Calculated properties

| Formula | Space group | Theory | Result |
|---|---|---|---|
| Y6MgSi2S14 | P3 | DFT-r2SCAN | elastic stiffness C11 127 GPa; elastic stiffness C12 40.9 GPa; elastic stiffness C13 57.6 GPa; elastic stiffness C33 89.3 GPa; elastic stiffness C44 45.3 GPa; elastic stiffness C14 1.9 GPa |
| Pd3Ga2S2 | R-3m | DFT-r2SCAN | elastic stiffness C11 114 GPa; elastic stiffness C12 67.2 GPa; elastic stiffness C13 64.6 GPa; elastic stiffness C33 149 GPa; elastic stiffness C44 34.2 GPa; elastic stiffness C14 -9.7 GPa |
| tetragonal CoAl5 | #140 | DFT-r2SCAN | elastic stiffness C11 186 GPa; elastic stiffness C12 46.1 GPa; elastic stiffness C13 73.0 GPa; elastic stiffness C33 252 GPa; elastic stiffness C44 44.5 GPa; elastic stiffness C66 58.1 GPa |
| trigonal NiV2Se4 | #164 | r2SCAN+rVV10 | elastic stiffness C11 102 GPa; elastic stiffness C12 49.7 GPa; elastic stiffness C13 21.1 GPa; elastic stiffness C33 65.7 GPa; elastic stiffness C44 20.2 GPa; elastic stiffness C14 0.7 GPa |
| monoclinic VSb(SeO3)4 | #14 | DFT-r2SCAN | elastic stiffness C44 47.7 GPa; elastic stiffness C55 45.9 GPa; elastic stiffness C66 43.6 GPa; elastic stiffness C15 0.5 GPa; elastic stiffness C25 -2.1 GPa; elastic stiffness C35 1.6 GPa |
| NiMnCr2O6 | R3 | r2SCAN+U | elastic stiffness C11 382 GPa; elastic stiffness C12 156 GPa; elastic stiffness C13 150 GPa; elastic stiffness C33 344 GPa; elastic stiffness C44 134 GPa; elastic stiffness C14 -5.0 GPa |
| rhombohedral ScInTe2 | #166 | r2SCAN+rVV10 | elastic stiffness C11 69.4 GPa; elastic stiffness C12 18.2 GPa; elastic stiffness C13 23.6 GPa; elastic stiffness C33 60.1 GPa; elastic stiffness C44 33.1 GPa; elastic stiffness C14 13.7 GPa |
| Sr3BN3 | P4/mmm | DFT-r2SCAN | elastic stiffness C11 138 GPa; elastic stiffness C12 36.8 GPa; elastic stiffness C13 41.3 GPa; elastic stiffness C33 135 GPa; elastic stiffness C44 4.7 GPa; elastic stiffness C66 51.8 GPa |
| monoclinic C8H2O4Cl4 | #14 | r2SCAN+rVV10 | elastic stiffness C44 23.5 GPa; elastic stiffness C55 9.3 GPa; elastic stiffness C66 12.1 GPa; elastic stiffness C15 2.7 GPa; elastic stiffness C25 -5.1 GPa; elastic stiffness C35 3.0 GPa |
| triclinic NiCr11S16 | #2 | DFT-r2SCAN | elastic stiffness C11 160 GPa; elastic stiffness C12 55.0 GPa; elastic stiffness C13 39.4 GPa; elastic stiffness C22 123 GPa; elastic stiffness C23 54.1 GPa; elastic stiffness C33 153 GPa |
| orthorhombic HfZr2O | #52 | DFT-r2SCAN | elastic stiffness C44 79.5 GPa; elastic stiffness C55 47.5 GPa; elastic stiffness C66 84.5 GPa |
| monoclinic Y6SbP2Te3 | #12 | r2SCAN+rVV10 | elastic stiffness C46 -9.6 GPa |